First-principles data

At the r2SCAN level, Be3Pd2Fe (space group P4/mmm) shows a max. atomic moment of 2.49 Bohr magnetons, a net magnetization of 0.41 T, a magnitude of the spin polarisation P at the Fermi energy of 1 % and an energy by which FM order is favored over the best competing order of 23.6 meV per magnetic atom. According to r2SCAN, CsNbTe3 (space group C2221) has a total magnetic moment per atom of 0.0 μB/atom. According to HSE06, PdBaS2 (space group Cmcm) has a theoretical band gap of 1.2 eV. At the HSE06 level, LiMgIn2P3 (space group I-4m2) shows a theoretical band gap of 1.7 eV.